{"formula": "LuWO4", "sg": "P2/c", "case": "under biaxial strain of +0.8% in the (010) plane", "xc": "BEEF-vdW", "volume [Å³ per atom]": 12.5}
{"formula": "ScNiPdIn", "sg": "F-43m", "xc": "r²SCAN", "density [g/cm³]": 8.262, "mean distance to the nearest neighbour [Å]": 2.768, "lattice constant a [Å]": 6.392, "mean distance from the Ni site to its 12 nearest neighbours [Å]": 2.911}